DFT results

| compound | symmetry | functional | calculated lowest direct band-gap energy E<sub>dir</sub> [eV] |
|---|---|---|---|
| Na<sub>3</sub>TeF | Pm-3m, No. 221 | TASK | 5.440 |